Calculated properties

PBE gives Sn7C (No. 215) a N(E) within ~0.2 eV of EF of 0.370 states/eV per atom. LDA predicts that YAlS3 (No. 221) (pressurized to 2.5 GPa) (remark: doubtful) has a N(E) within ~0.2 eV of EF of 0.128 states/eV per atom. PBE gives W2MoN3 (No. 187) (biaxial ε∥ = +2%, (0001) plane) a N(E) within ~0.2 eV of EF of 0.552 states/eV per atom, an energy relative to the unstrained structure of 16.03 meV atom⁻¹ and an average in-plane stress (tensile positive) of 11.76 GPa. PBE+SOC predicts that a nanosheet of NbSSe has a N(E) within ~0.2 eV of EF of 0.889 states/eV per atom. r2SCAN gives PdCoSi (No. 189) a N(E) within ~0.2 eV of EF of 0.875 states/eV per atom. PBEsol predicts that RuNiAl2 (No. 225) has a N(E) within ~0.2 eV of EF of 0.395 states/eV per atom and a ⟨vF⟩ of 4.547 10⁵ m/s. PBE gives Ru3Pd2Ge2Si3 (No. 65) (pressurized to 1.5 GPa) a N(E) within ~0.2 eV of EF of 0.320 states/eV per atom. AM05 predicts that B2 LaZn has a N(E) within ~0.2 eV of EF of 0.966 states/eV per atom and a ⟨vF⟩ of 4.452 10⁵ m/s. optB88-vdW predicts that SrCd2Ge2 (No. 139) (fixed SrZn2Ge2 cell) has a N(E) within ~0.2 eV of EF of 0.312 states/eV per atom. LDA gives Zr3MoN4 (No. 65) (under uniaxial strain of +1.5% in the [010] direction) a N(E) within ~0.2 eV of EF of 0.310 states/eV per atom. LDA predicts that BiVS4 (No. 187) (under uniaxial strain of +2.4% in the [11-20] direction) has a N(E) within ~0.2 eV of EF of 0.860 states/eV per atom, a spin polarization near the Fermi level of -24.83 % and a largest on-site spin moment of 0.507 μ_B. RPBE gives NiFe (No. 221) a N(E) within ~0.2 eV of EF of 1.598 states/eV per atom, a ⟨vF⟩ of 2.709 10⁵ m/s, a spin polarization near the Fermi level of -79.18 % and a largest on-site spin moment of 2.858 μ_B. In the lab, Fe0.5Ni0.5 (alloy, Fm-3m) shows an ordered moment of 2.6 μB (for Fe, neutron diffraction and magnetometry).